Calculated properties

Task: estimate the SOGGA result for a neutral Ti vacancy in TiPbO4 (space group I41md) (24-atom cell).
Answer: highest spin moment of any atom 0.474 μ_B

Q: What does HSE12s give for Cl_P (next to 4 Sc, 4 Ti and 1 Zr) in tetragonal ScZrTi₂P₂ (space group I4mm) (on 1 of 10 sublattice sites)?
A: The density of states N(E) averaged over approximately E_F ± 0.4 eV is 0.469 states/eV per atom.